Simulation summary

Task: estimate the rev-vdW-DF2 result for a neutral S vacancy (site 4 of 8) in TaWV2S8 (P3m1) (36-atom cell).
Answer: average outward movement of the atoms coordinating the defect site -0.015 angstrom and maximum atomic displacement in the host lattice 0.024 angstrom

Q: What does GGA-PBEsol give for a neutral S monovacancy (next to 1 Ga and 2 In) in InGaSTe (No. 6) (calculated in a cell of 32 atoms)?
A: The average outward movement of the atoms coordinating the defect site is -0.064 angstrom and the maximum atomic displacement in the host lattice is 0.903 angstrom.

Q: What does HSE06 hybrid DFT give for a neutral Ca monovacancy in double perovskite Ca2FeSbO6 (calculated in a cell of 40 atoms) (remark: not the ground state)?
A: The average outward movement of the atoms coordinating the defect site is 0.143 angstrom and the maximum atomic displacement in the host lattice is 0.224 angstrom.

Task: estimate the r²SCAN+D3(BJ) result for a neutral I-on-Te antisite in HfTeHI (No. 160) (calculated in a cell of 28 atoms).
Answer: average outward movement of the atoms coordinating the defect site 0.007 angstrom and maximum atomic displacement in the host lattice 0.052 angstrom

Task: estimate the r2SCAN meta-GGA result for a neutral Ge vacancy (site 1 of 3) in Sn3Ge5 (Pmm2) (32-atom cell).
Answer: average outward movement of the atoms coordinating the defect site -0.367 angstrom and maximum atomic displacement in the host lattice 0.477 angstrom

Q: What does HSE06 hybrid DFT give for a neutral Si-on-Ge antisite in GeSi5 (No. 187) (calculated in a cell of 48 atoms)?
A: The average outward movement of the atoms coordinating the defect site is -0.031 angstrom and the maximum atomic displacement in the host lattice is 0.039 angstrom.

Task: estimate the r2SCAN meta-GGA result for a neutral Sc monovacancy (next to 3 Co, 4 Pd, 6 Sc and 1 Zn) in Sc4CoPd2Zn (No. 166) (calculated in a cell of 32 atoms).
Answer: average outward movement of the atoms coordinating the defect site -0.257 angstrom and maximum atomic displacement in the host lattice 2.896 angstrom

Task: estimate the r2SCAN meta-GGA result for a neutral Ni-on-Al antisite in Y3PdNiCuAl3 (No. 143) (calculated in a cell of 27 atoms).
Answer: average outward movement of the atoms coordinating the defect site -0.020 angstrom and maximum atomic displacement in the host lattice 0.097 angstrom